First-principles data

| Formula | Symmetry | System | Theory | Remark | Result |
|---|---|---|---|---|---|
| cubic gallium(III) arsenide (GaAs) | F-43m, cubic | interstitial Ni at the perfect screw dislocation, Burgers vector 1/2⟨110⟩, line along ⟨110⟩, core structure: glide set, reconstructed with a double period, one defect per 16.0 Å of line | DFT (r2SCAN) | this method missed its lab check in Si | binding energy to the dislocation (positive if they attract, Fermi level 0.14 eV above the valence band) 1.06 eV; binding energy to the dislocation (positive if they attract, Fermi level 0.79 eV above the valence band) 1.09 eV |
| hexagonal carborundum (SiC) | P6$_{3}$mc, hexagonal | interstitial Li at the threading edge (a-type) dislocation, 4H crystal, dislocation running along [0001], b = 1/3⟨11-20⟩, plane of glide (1-100), energetically preferred core of those found, line coverage of one defect per 10.1 Å | DFT (r2SCAN) | this method missed its lab check in Si; the clean core has a lower form, which was corrected for; may not be converged with the cell's size; a better reconstructed core would probably bind less | binding energy to the dislocation (positive if they attract, Fermi level 0.69 eV above the valence band) 2.32 eV; binding energy to the dislocation (positive if they attract, Fermi level 1.38 eV above the valence band) 3.16 eV |
| InP | F-43m | Ge on P's site at the In core of the 90° Shockley partial, Burgers vector 1/6⟨112⟩, line along ⟨110⟩, glide plane (111), core structure: glide set, with the double-period reconstruction, one defect per 16.7 Å of line | DFT (r2SCAN) | this method missed its lab check in Si; includes the potential of a charged line, which depends on the cell | binding energy to the dislocation (positive if they attract, Fermi level 0.54 eV above the valence band) 0.97 eV; binding energy to the dislocation (positive if they attract, Fermi level 1.03 eV above the valence band) 0.32 eV |